Computed values

According to r2SCAN+DMFT at 600 K with no U on the anions, Al2Ti5N3 (R-3m, No. 166) has a DMFT optical spectral weight below 0.5 eV relative to band theory of 97 %, a T_vis of a 10 nm metal film from DMFT of 24 %, a flat-surface solar absorptivity calculated by DMFT of 44 %, an optical absorption coefficient α at λ = 5000 nm (DMFT) of 27.0 per μm, a DMFT reflectance at 5000 nm of 85 % and a PM-phase bandgap E_g in the DMFT calculation of optical spectra of 0.0 eV.

At the r2SCAN+DMFT at 600 K with no U on the anions level, Mg7Ti9N16 (R-3m) shows a DMFT optical spectral weight below 0.5 eV relative to band theory of 90 %, a T_vis of a 10 nm metal film from DMFT of 66 %, a flat-surface solar absorptivity calculated by DMFT of 70 %, an optical absorption coefficient α at λ = 5000 nm (DMFT) of 25.1 per μm, a DMFT reflectance at 5000 nm of 87 % and a PM-phase bandgap E_g in the DMFT calculation of optical spectra of 0.0 eV.